crystal  space group  case  functional  remark  maximum zone-center phonon frequency (no LO-TO splitting) [cm⁻¹]
Ba3NSb  Pm-3m  on the lattice of Sr3NSb  DFT (PBEsol)  without LO-TO splitting  160